Computed values

1. gamma-indium monoselenide: r2SCAN+D3(BJ) calculated bandgap 0.82 eV [measured: band gap = 1.32 eV (rhombohedral, indirect)]